First-principles data

Crystal	Symmetry	Theory	Result
SrCo7F16	Fm-3m	HSE06	crystallographic density Dx 5.03 g cm⁻³; formation energy ΔEcp relative to the most competing phases 109 meV/atom
VAl14	P42/mnm	r2SCAN	crystallographic density Dx 2.99 g cm⁻³; formation energy ΔEcp relative to the most competing phases 93 meV/atom; cohesive energy 3.66 eV atom⁻¹; electronic density of states at the Fermi level N(EF) 0.42 per eV per atom
Sm6Ge3Se14	P3	r2SCAN+rVV10	crystallographic density Dx 6.46 g cm⁻³; formation energy ΔEcp relative to the most competing phases -2 meV/atom
Ca4Bi2Se	Fd-3m	r2SCAN	crystallographic density Dx 4.02 g cm⁻³; formation energy ΔEcp relative to the most competing phases 206 meV/atom; cohesive energy 3.42 eV atom⁻¹
Mo3Ni20B6	Imm2	r2SCAN	crystallographic density Dx 8.84 g cm⁻³; formation energy ΔEcp relative to the most competing phases 37 meV/atom; cohesive energy 5.27 eV atom⁻¹; electronic density of states at the Fermi level N(EF) 0.72 per eV per atom
Cu2NiSn	Pmmn	r2SCAN	crystallographic density Dx 9.43 g cm⁻³; formation energy ΔEcp relative to the most competing phases 88 meV/atom; cohesive energy 3.95 eV atom⁻¹; electronic density of states at the Fermi level N(EF) 0.39 per eV per atom
TiNi2Pt	Cmcm	r2SCAN	crystallographic density Dx 11.81 g cm⁻³; formation energy ΔEcp relative to the most competing phases -19 meV/atom; cohesive energy 5.58 eV atom⁻¹; electronic density of states at the Fermi level N(EF) 0.23 per eV per atom
NaNi28Zn22Ga5	C2/m	r2SCAN	crystallographic density Dx 8.73 g cm⁻³; formation energy ΔEcp relative to the most competing phases 32 meV/atom; cohesive energy 3.43 eV atom⁻¹; electronic density of states at the Fermi level N(EF) 0.30 per eV per atom
WTeO5	P21	r2SCAN+rVV10	crystallographic density Dx 6.44 g cm⁻³; formation energy ΔEcp relative to the most competing phases 108 meV/atom; cohesive energy 5.30 eV atom⁻¹
GdGa18B5N24	P1	r2SCAN	crystallographic density Dx 5.81 g cm⁻³; formation energy ΔEcp relative to the most competing phases 211 meV/atom; cohesive energy 4.83 eV atom⁻¹
V5Ni2Ru	Pmm2	r2SCAN	crystallographic density Dx 7.81 g cm⁻³; formation energy ΔEcp relative to the most competing phases 91 meV/atom; cohesive energy 5.05 eV atom⁻¹; electronic density of states at the Fermi level N(EF) 1.00 per eV per atom
NaMn11Ge11O33(CO3)	P1	HSE06	crystallographic density Dx 4.55 g cm⁻³